First-principles data

r²SCAN gives the (001) surface of Ni7MoO16 (space group P-1) a γ_surf of 0.00 J/m^2.
r²SCAN predicts that ZnK2SiO4 (010) (space group #29) has a γ_surf of 0.78 J/m^2.
PBEsol predicts that layered hexagonal MoMgN2 (10-14) has a γ_surf of 2.85 J/m^2.
r²SCAN predicts that the (105) surface of KCuZnTe2 (space group I-4m2) has a γ_surf of 0.22 J/m^2.
r²SCAN predicts that SnPtZr (110) (space group #216) has a γ_surf of 1.92 J/m^2.
r²SCAN gives the (211) surface of CoGa2 (space group P4/mmm) a γ_surf of 1.45 J/m^2.
r2SCAN+rVV10 gives Zr2Pa (11-22) (space group #187) a γ_surf of 1.82 J/m^2.
r²SCAN gives AlIn2N3 (100) (space group #36) a γ_surf of 1.70 J/m^2.
r²SCAN predicts that the (023) surface of Zr13Zn2 (space group P-1) has a γ_surf of 1.70 J/m^2.
r²SCAN gives the (101) surface of AgCd2AlSe4 (space group I-42m) (remark: may be polar) a γ_surf of 0.55 J/m^2.
r²SCAN gives the (100) surface of Cd3TeS2 (space group Cmc21) a γ_surf of 0.33 J/m^2.
r²SCAN gives Pd13Fe3 (114) (space group #123) a γ_surf of 1.60 J/m^2.
r²SCAN predicts that Ni4MgNdH4 (010) (space group #31) has a γ_surf of 1.20 J/m^2.
r2SCAN+rVV10 predicts that HfBaS3 (010) (space group #62) (remark: may be polar) has a γ_surf of 0.78 J/m^2.
PBEsol gives CoNb4Si (101) (space group #124) (spin-unpolarized) a γ_surf of 2.72 J/m^2.
r²SCAN gives GeV2O6 (110) (space group #136) a γ_surf of 0.61 J/m^2.